clean (111) surface of platinum, reaction Ru(tmm)(CO)3 → Ru(tmm)(CO)2* + CO* (Ru(tmm)(CO)3 = tricarbonyl(trimethylenemethane)ruthenium) at a full inhibitor layer of butanethiol (bound by BuSH → C4H9S* + ½ H2; 5.4 per nm²), less one molecule per cell,, 1.67 nm² cell, gas at 10 Pa by transition-state theory on optB88-vdW//r2SCAN+rVV10 (remark: not checked against measurements; a higher saddle may lie on the way; from a constrained structure, not a true saddle; with estimated vibrations) -> log k (base 10, k in s⁻¹) for the surface reaction from the adsorbed state at 250 °C 5.5
model SiOCH: methylated a-SiO₂, 2.8 Si-CH₃ nm⁻², 1.4 OH nm⁻², reaction PhCOOH → C7H5O2* + H* (by O-H scission, opening one of the surface's Si-O bonds; PhCOOH = benzoic acid), 1.45 nm² cell, gas at 10 Pa by transition-state theory on optB88-vdW//r2SCAN+rVV10 (remark: r2SCAN+rVV10 missed its lab check on sticking probabilities; one patch of a glass that a learned potential made; the slab may have a lower form; with estimated vibrations) -> log k (base 10, k in s⁻¹) for the surface reaction from the adsorbed state at 250 °C -4.0
amorphous HfO₂ surface bearing 6.7 OH groups per nm², reaction O-[C3H9Si]* + HfCp2Cl2 → O-Hf(C5H5)2Cl* + [C3H9Si]Cl (HfCp2Cl2 = dichlorobis(cyclopentadienyl)hafnium) at a full inhibitor layer of (dimethylamino)trimethylsilane (bound by SiMe3(NMe2) + H* → SiC3H9* + C2H7N; 2.5 per nm²), less one molecule per cell,, 1.19 nm² cell, gas at 10 Pa by transition-state theory on HSE06-D3(BJ)//r2SCAN+rVV10 (remark: not checked against measurements; one patch of a glass that a learned potential made; with estimated vibrations) -> log k (base 10, k in s⁻¹) for the surface reaction from the adsorbed state at 250 °C -15.3
clean (110) surface of tungsten, reaction MoOCl4 → MoOCl3* + Cl* at a full inhibitor layer of acetylacetone (enol) (bound by Hacac → C5H7O2* + ½ H2; 2.7 per nm²), less one molecule per cell,, 1.48 nm² cell, gas at 10 Pa by transition-state theory on rev-vdW-DF2//r2SCAN+rVV10 (remark: not checked against measurements; with estimated vibrations) -> log k (base 10, k in s⁻¹) for the surface reaction from the adsorbed state at 400 °C 5.0